First-principles data

HoTaO4 (C2/c) by HSE06 (remark: 4f levels left out) -> calculated least direct gap 5.91 eV
tetragonal Ga2MgSiN4 (#121) by r2SCAN -> density 4.69 g/cm³, energy above competing phases 29 meV/atom, cohesive energy 4.87 eV/atom
orthorhombic Ba2Ge3 (#63) by r2SCAN -> density 5.44 g/cm³, energy above competing phases 64 meV/atom, cohesive energy 3.75 eV/atom, states at Fermi level 0.56 per eV per atom
tetragonal ZrHf2GeO8 (#121) by HSE06 -> calculated least direct gap 6.08 eV
tetragonal Ba4OF6 (#137) by HSE06 -> calculated band gap 5.03 eV
trigonal Cr2Se3 (#163), double counting: fixed, bands: r2scan, kelvin: 600 by r2SCAN+DMFT at 600 K with no U on the anions and a fixed double counting (remark: sensitive to the assumed scattering) -> paramagnet's power factor at 600 K by DMFT 0.4 μW/(cm K²)
trigonal CoC6N6H3 (#162), (10-10) face, spin-restricted by r2SCAN+rVV10 -> surface energy 0.36 J/m²
rhombohedral Al3FeHf2 (#166) by r2SCAN+DMFT at 600 K with a fixed double counting, paramagnetic, from the conductivity under 0.5 eV -> plasma energy of the conductivity under 0.5 eV by DMFT 4.08 eV
orthorhombic InSc2O (#63), (010) face by r2SCAN -> work function 4.53 eV
monoclinic Zn2Zr4O (#12) by PBEsol -> resistivity at 300 K 85.0 μΩ cm
monoclinic GaAgSeS (#9) by Boltzmann equation in r2SCAN -> share of the lattice thermal conductivity that is tunnelling between modes at 300 K by the Boltzmann equation in r2SCAN 15.75 %, ratio of the best direction's lattice thermal conductivity to the worst's at 300 K by the Boltzmann equation in r2SCAN 1.20, lattice thermal conductivity in its worst direction at 300 K by the Boltzmann equation in r2SCAN 0.68 W/(m K), mean width of the phonons, as a share of their frequency, at 300 K by the Boltzmann equation in r2SCAN 4.19 %, mean lattice thermal conductivity at 300 K by the Boltzmann equation in r2SCAN 0.73 W/(m K)
orthorhombic HgZr3O (#63), (131) face by r2SCAN+rVV10 -> surface energy 1.92 J/m²
hexagonal GaAgLi (#187) by r2SCAN -> bulk modulus 62 GPa
LaBO3 (Pnma), (211) surface by r2SCAN -> surface energy 0.88 J/m²
monoclinic CdC6O2N10H8 (#14) by r2SCAN+rVV10 -> volume 11.5 Å³ per atom
hexagonal InYO3 (#185) by HSE06, with r2SCAN's spin-orbit correction -> calculated band gap in the photodiode 3.57 eV
tetragonal Hg4MgTe5 (#82), temperature: 300 by Boltzmann equation in the hybrid HSE06 -> mean lattice thermal conductivity at 300 K by the Boltzmann equation in HSE06 0.95 W/(m K), lattice thermal conductivity in its worst direction at 300 K by the Boltzmann equation in HSE06 0.91 W/(m K), ratio of the best direction's lattice thermal conductivity to the worst's at 300 K by the Boltzmann equation in HSE06 1.08, mean width of the phonons, as a share of their frequency, in HSE06 at 300 K 6.6 %
orthorhombic Y2B3 (#63) by r2SCAN -> density 4.82 g/cm³, energy above competing phases 42 meV/atom, cohesive energy 5.89 eV/atom, states at Fermi level 0.31 per eV per atom
tetragonal Be2Mo2Ta (#127) by the Boltzmann equation for a metal (r2SCAN, scaled by Ziman's formula, with PBEsol's spin-orbit correction) -> phonon-limited resistivity at 77 K by Ziman's formula in r2SCAN, with any correction for spin-orbit coupling 1.36 μΩ cm
hexagonal InHf2N (#194) by r2SCAN -> energy of formation -1.14 eV per atom
triclinic Co10Sr12O27 (#1) by r2SCAN+U with the gap of HSE06, with independent particles -> film's extinction coefficient k at 365 nm 0.21, film's refractive index n at 365 nm 2.36
tetragonal Bi4Sr10O3 (#139) by r2SCAN+rVV10 -> net moment 0.00 μB per atom
Mn2Co (Cmcm), (001) surface by r2SCAN -> work function 3.75 eV
orthorhombic In2Mg5 (#72) by r2SCAN -> bulk modulus 45 GPa
hexagonal AlSc3N2 (#194) by Boltzmann equation in r2SCAN -> share of the lattice thermal conductivity that is tunnelling between modes at 300 K by the Boltzmann equation in r2SCAN 2.00 %, mean width of the phonons, as a share of their frequency, in r2SCAN at 300 K 2.1 %
orthorhombic GaPd2Pr (#62), (101) face by r2SCAN -> work function 2.88 eV
Li3LaBi2 (P-3m1) by r2SCAN+rVV10 -> bulk modulus 40 GPa
TlAgCd2Se4 (Cm) by HSE06 -> calculated least direct gap 0.09 eV
orthorhombic CuGeAsTe (#24) by r2SCAN+rVV10 -> energy of formation -0.04 eV per atom
NaNi2O3 (P-3m1) by r2SCAN -> shear modulus 47 GPa, Young's modulus 127 GPa
cubic Sn2Bi2O7 by r2SCAN -> energy of formation -1.61 eV per atom
L12 Co3Ti, (221) face by r2SCAN -> surface energy 2.65 J/m²